Computed values

Compound; Symmetry; Case; Functional; Remark; Result
yttrium-doped wurtzite Al0.75Sc0.25N (16.7% of cation sites); -; (0001) film, equibiaxial strain 0%, one SQS realization (Al28Sc12Y8N48), lowest unconstrained path found for polarization switching in 48 f.u.; PBEsol; not checked against measurements; switching barrier 47.3 meV per formula unit
Rh; Fm-3m, #225; interstitial C at the dislocation whose line lies at 60° to its 1/2⟨110⟩ Burgers vector, b = 1/2⟨110⟩, line direction ⟨110⟩, slip plane (111), defect spacing of 8.0 Å along the line; PBEsol; -; "distance from C to its nearest atom (at the core) 1.98 Å; Löwdin charge of C (at the core) -0.60 e; distance of its best site from the core's centre 4.9 Å; excess Voronoi volume of its best site in the clean core 5.6 %"